formula; case; theory; remark; result
reaction Mo(PhEt)2* → Mo(PhEt)* + PhEt* on Mo(110) precovered with 9.1 NH per nm²; 1.75 nm² cell, PhEt: ethylbenzene; harmonic transition-state theory on rev-vdW-DF2; "this method missed its lab check on clean surfaces' barriers; the layer has a lower arrangement that the search missed; the path may rise further; only an estimate, as no saddle converged; may be too fast, as any rise to the separated fragments isn't counted"; log10(s_r) at 300 °C, with s_r the reactive sticking coefficient without blocking by the layer -10.7
rock salt Al0.75Sc0.25N with As on 2.08% of the anion sites; no applied stress, one SQS realization with cell contents Al₃₆Sc₁₂N₄₇As; HSE06 on r²SCAN+rVV10 geometries; not checked against measurements; "valence band offset relative to the wurtzite phase (anion-aligned) 0.73 eV; LUMO level relative to the wurtzite phase's LUMO, aligned at the anions -0.49 eV"